Computed values

formula & symmetry & theory & remark & E$_{mix}$ (ref. NaSbO$_{3}$ and KSbO$_{3}$, both R$\bar{3}$) [meV atom⁻¹] \\
\hline
KNaSb2O6 & R3 & GGA-PBE & doubtful: it includes the strain energy of another functional's geometry & 13.94 \\